DFT-r2SCAN predicts that an oxygen divacancy in ferroelectric orthorhombic hafnia (in its lowest form at each charge) (remark: not checked against measurements) has a relaxation volume ΔV_rel of the -2 charge state, Fermi energy at the valence band edge of -0.2 Å^3, a relaxation volume at charge -2, Fermi level at the bottom of the conduction band of -3.8 Å^3, a dE_f/dε_∥ ((001) biaxial strain, tension positive, charge state -2, EF = E_VBM) of 55 meV/% and a strain derivative of the defect formation energy under uniaxial tension along [100], charge state -2, Fermi level at the VBM of 89 meV/%.
DFT-r2SCAN gives F on C's site next to interstitial F in 4H-SiC (P63mc) (in its lowest form at each charge) (remark: not checked against measurements) a defect relaxation volume for q = 0 of 12.1 Å^3, a rate of change of formation energy with (001) in-plane biaxial tensile strain at charge 0 of -299 meV/%, a dE_f/dε for uniaxial stress ∥ [100] (ε > 0 in tension, q = 0, min. over orientations) of -127 meV/% and a strain derivative of the defect formation energy for uniaxial stress along [100] (tensile strain positive), charge state 0, maximum over defect orientations of -105 meV/%.
DD-r2SCAN predicts that a fluorine-for-nitrogen substitution complexed with a fluorine-for-nitrogen substitution in gallium(III) nitride (GaN) (in its lowest form at each charge) (remark: not checked against measurements) has a relaxation volume ΔV_rel of the +2 charge state, Fermi energy at the valence band edge of 10.7 Å^3, a relaxation volume at charge +2, Fermi level at the bottom of the conduction band of 22.8 Å^3, a dE_f/dε_∥ ((001) biaxial strain, tension positive, charge state +2, EF = E_VBM) of -298 meV/%, a strain derivative of the defect formation energy for uniaxial stress along [100] (tensile strain positive), charge state +2, EF at the VBM, minimum over defect orientations of -187 meV/% and a max. dE_f/dε over orientations (uniaxial stress ∥ [100], tensile ε > 0, q = +2, EF = E_VBM) of -53 meV/%.
DFT-HSE06 gives fluorine at an interstitial site in cubic carbon (C) (Fd3̄m, no. 227) (in the lowest form on its migration path) (remark: depends on the cell's size; a rival form or path lies close; the same calculation in r2SCAN missed its lab check) a relaxation volume ΔV_rel of the -1 charge state, Fermi energy at the valence band edge of 12.8 Å^3 and a relaxation volume at charge -1, Fermi level at the bottom of the conduction band of 11.9 Å^3.
DD-r2SCAN predicts that In on Si's site next to interstitial H in diamond cubic Si (Fd-3m) (in its lowest form at each charge) has a defect relaxation volume for q = 0 of 18.7 Å^3, a minimum dE_f/dε over defect orientations for biaxial tensile strain in the (001) plane, charge state 0 of -152 meV/%, a maximum dE_f/dε over defect orientations for biaxial tensile strain in the (001) plane, charge state 0 of -133 meV/%, a dE_f/dε for uniaxial stress ∥ [110] (ε > 0 in tension, q = 0, min. over orientations) of -79 meV/% and a strain derivative of the defect formation energy for uniaxial stress along [110] (tensile strain positive), charge state 0, maximum over defect orientations of -57 meV/%.
HSEsol predicts that W on In's site next to a vacancy of Ga in InGaZnO4 (P2/m) (with its cations ordered, in its lowest form at each charge) (remark: not checked against measurements) has a relaxation volume ΔV_rel of the +1 charge state, Fermi energy at the valence band edge of 1.9 Å^3 and a relaxation volume at charge +1, Fermi level at the bottom of the conduction band of 5.5 Å^3.
DFT-HSE06 predicts that a nitrogen-for-oxygen substitution complexed with the oxygen vacancy in monoclinic HZO (HfZrO₄) (Pc, no. 7) (an ordered alloy, in its lowest form at each charge) (remark: not checked against measurements) has a relaxation volume ΔV_rel of the -1 charge state, Fermi energy at the valence band edge of 0.5 Å^3, a relaxation volume at charge -1, Fermi level at the bottom of the conduction band of -1.2 Å^3, a dE_f/dε_∥ ((001) biaxial strain, tension positive, charge state -1, EF = E_VBM) of -31 meV/% and a strain derivative of the defect formation energy under uniaxial tension along [100], charge state -1, Fermi level at the VBM of 22 meV/%.
DFT-r2SCAN predicts that a fluorine-for-oxygen substitution complexed with a nitrogen-for-oxygen substitution in θ-aluminum oxide (C2/m, no. 12) (in its lowest form at each charge) (remark: not checked against measurements) has a relaxation volume ΔV_rel of the -2 charge state, Fermi energy at the valence band edge of 9.8 Å^3, a relaxation volume at charge -2, Fermi level at the bottom of the conduction band of -4.5 Å^3, a dE_f/dε_∥ ((001) biaxial strain, tension positive, charge state -2, EF = E_VBM) of -214 meV/% and a strain derivative of the defect formation energy under uniaxial tension along [100], charge state -2, Fermi level at the VBM of -67 meV/%.
DFT-r2SCAN predicts that a titanium-for-silicon substitution in beta-silicon nitride (P6₃/m, no. 176) (in its lowest form at each charge) (remark: not checked against measurements) has a relaxation volume ΔV_rel of the -2 charge state, Fermi energy at the valence band edge of 11.7 Å^3 and a relaxation volume at charge -2, Fermi level at the bottom of the conduction band of 7.1 Å^3.
DD-r2SCAN predicts that a chlorine-for-oxygen substitution complexed with an oxygen interstitial in monoclinic zirconium dioxide (P2₁/c, no. 14) (in its lowest form at each charge) (remark: not checked against measurements) has a relaxation volume ΔV_rel of the +1 charge state, Fermi energy at the valence band edge of 4.0 Å^3, a relaxation volume at charge +1, Fermi level at the bottom of the conduction band of 4.3 Å^3, a dE_f/dε_∥ ((001) biaxial strain, tension positive, charge state +1, EF = E_VBM) of -238 meV/% and a strain derivative of the defect formation energy under uniaxial tension along [100], charge state +1, Fermi level at the VBM of 27 meV/%.
DFT-r2SCAN gives potassium at an interstitial site in aluminum nitride (AlN) (in the lowest form on its migration path) (remark: depends on the cell's size; a rival form or path lies close; not checked against measurements) a relaxation volume ΔV_rel of the +1 charge state, Fermi energy at the valence band edge of 19.6 Å^3 and a relaxation volume at charge +1, Fermi level at the bottom of the conduction band of 26.3 Å^3.
DFT-r2SCAN predicts that a substitutional tellurium dopant in cubic tungsten (W) (Im3̄m, no. 229) has an Ω_rel (supercell size: 216 sites) of 3.7 Å^3, a nearest defect atom–W distance of 2.80 Å and a net atomic charge of the Te defect atom from Bader analysis of -0.56 e.
DFT-r2SCAN gives the palladium–vacancy pair in copper (Cu) (in the lowest form on its migration path) (remark: a rival form or path lies close; the same calculation in PBEsol missed its lab check) a V_rel of -0.1 Å^3.